Computed values

[rev-vdW-DF2] HfMoGe in Pnma, (001) surface, 12.4 Å film: density of states within about 0.2 eV of the Fermi level = 0.526 states/eV per atom
[hybrid DFT (HSE06)] Ta₃Nb₅As₃P₅ in Cm, neutral phosphorus-on-arsenic antisite (site 2 of 3), vs. pure elements, 32 atoms/cell (remark: doubtful: it includes the strain energy of another functional's geometry): formation energy = -0.54 eV
[DFT (r2SCAN)] CdBiS₂Cl in C2/m, neutral bismuth-site vacancy, 30-atom supercell (remark: doubtful): largest spin moment on one atom = 0.809 μB
[r²SCAN+rVV10] Cd₂Sn₃ZnO₆ in Cm, neutral fluorine interstitial, vs. pure elements, 24 atoms/cell: formation energy = -3.18 eV